formula  system  functional  remark  result
amorphous InGaZnO4  O atom (bonded to 1 In, 2 Ga and 1 Zn; 2.72 Å from the defect) at an O vacancy holding one H (charge +1; as H on metal; the missing O was bonded to 2 Ga and 1 Zn; nearest metals Zn at 2.2 Å, Ga at 2.2 Å, Ga at 2.4 Å, Zn at 2.8 Å and Ga at 3.2 Å)  r2SCAN meta-GGA  such values missed their lab check; a learned potential made the glass  quadrupole coupling C_Q of ¹⁷O 3.15 MHz; field-gradient asymmetry η 0.32
amorphous In-Zn-O with In:Zn = 1:5  O atom (bonded to 4 Zn; 2.08 Å from the defect) at interstitial H (charge +1; as a hydroxyl; nearest metals Zn at 2.4 Å, Zn at 2.5 Å, Zn at 2.6 Å, Zn at 2.6 Å and Zn at 2.7 Å)  r2SCAN meta-GGA  such values missed their lab check; a learned potential made the glass; includes a lasting rearrangement of the glass  quadrupole coupling C_Q of ¹⁷O 2.58 MHz; field-gradient asymmetry η 0.23
amorphous indium gallium zinc oxide with an atomic ratio of In:Ga:Zn = 1:1:2  O atom (bonded to 1 In and 2 Zn; 2.94 Å from the defect) at interstitial H (charge -1; as H on metal; nearest metals Zn at 1.7 Å, Zn at 1.9 Å, In at 2.2 Å, Zn at 2.7 Å and Ga at 3.5 Å)  HSE06 on r2SCAN geometries  such values missed their lab check; a learned potential made the glass; usually not the lowest form at this charge  quadrupole coupling C_Q of ¹⁷O 4.90 MHz
amorphous indium gallium zinc oxide with an atomic ratio of In:Ga:Zn = 4:1:1  O atom (bonded to 3 In at 2.03 to 2.12 Å), defect-free quenched configuration #4  r2SCAN with semicore states  such values missed their lab check; a learned potential made the glass  quadrupole coupling C_Q of ¹⁷O 4.22 MHz
amorphous indium gallium zinc oxide with an atomic ratio of In:Ga:Zn = 3:1:2  O atom (bonded to 2 In, 1 Ga and 1 Zn at 1.88 to 2.31 Å), defect-free quenched configuration #3  r2SCAN with semicore states  such values missed their lab check; a learned potential made the glass  quadrupole coupling C_Q of ¹⁷O 3.07 MHz
amorphous In-Ga-Zn oxide (In:Ga:Zn = 5:1:6)  O atom (bonded to 2 In and 2 Zn at 1.93 to 2.25 Å), defect-free, quenched sample 1  r2SCAN meta-GGA  such values missed their lab check; a learned potential made the glass  quadrupole coupling C_Q of ¹⁷O 2.18 MHz; field-gradient asymmetry η 0.36
amorphous indium gallium zinc oxide with an atomic ratio of In:Ga:Zn = 1:1:4  O atom (bonded to 1 In and 3 Zn; 3.16 Å from the defect) at an O vacancy holding one H (charge +1; as H on metal; the missing O was bonded to 4 Zn; nearest metals Zn at 2.0 Å, Zn at 2.0 Å, Zn at 2.0 Å, Zn at 3.0 Å and Zn at 3.4 Å)  LAK on r2SCAN geometries  such values missed their lab check; a learned potential made the glass  quadrupole coupling C_Q of ¹⁷O 1.76 MHz
amorphous In-Ga-O with In:Ga = 1:2  O atom (bonded to 3 Ga; 3.94 Å from the defect) at interstitial H (charge -1; as H on metal; nearest metals In at 1.8 Å, Ga at 1.9 Å, Ga at 3.2 Å, In at 3.3 Å and Ga at 3.7 Å)  r2SCAN meta-GGA  such values missed their lab check; a learned potential made the glass; usually not the lowest form at this charge  quadrupole coupling C_Q of ¹⁷O 6.74 MHz; field-gradient asymmetry η 0.21
amorphous In-Ga-Zn oxide (In:Ga:Zn = 1:2:1)  O atom (of a hydroxyl; neighbours Ga at 1.93 Å (which has 5 O), In at 2.33 Å (4 O); H at 0.975 Å; 0.98 Å from the defect) at interstitial H (charge -1; as a hydroxyl; nearest metals Ga at 2.5 Å, Ga at 2.6 Å, Zn at 2.6 Å, In at 2.8 Å and Ga at 2.8 Å)  HSE06 on r2SCAN geometries  such values missed their lab check; a learned potential made the glass; it may ionize in a larger cell; metals trap two of the electrons, and in HSE06 such forms are almost never as stable as charge +1  quadrupole coupling C_Q of ¹⁷O -6.32 MHz; field-gradient asymmetry η 0.54
amorphous indium gallium zinc oxide with an atomic ratio of In:Ga:Zn = 1:3:2  O atom (bonded to 2 Ga and 1 Zn; 3.71 Å from the defect) at interstitial H (charge -1; as H on metal; nearest metals Zn at 1.6 Å, Ga at 1.8 Å, Zn at 2.8 Å, Zn at 2.9 Å and Ga at 2.9 Å)  LAK on r2SCAN geometries  such values missed their lab check; a learned potential made the glass; usually not the lowest form at this charge  quadrupole coupling C_Q of ¹⁷O 5.53 MHz
amorphous indium gallium zinc oxide with an atomic ratio of In:Ga:Zn = 2:1:1  O atom (bonded to 3 In; 3.43 Å from the defect) at an O vacancy holding two H (charge 0; as two H on metals; the missing O was bonded to 2 In and 2 Zn; nearest metals Zn at 2.0 Å, In at 2.1 Å, In at 2.2 Å, Zn at 2.5 Å and Zn at 3.4 Å)  LAK on r2SCAN geometries  such values missed their lab check; a learned potential made the glass  quadrupole coupling C_Q of ¹⁷O 4.00 MHz
amorphous In-Ga-Zn oxide (In:Ga:Zn = 4:2:3)  O atom (bonded to 3 In and 1 Zn at 2.02 to 2.25 Å), defect-free, quenched sample 4  r2SCAN with semicore states  such values missed their lab check; a learned potential made the glass  quadrupole coupling C_Q of ¹⁷O 1.64 MHz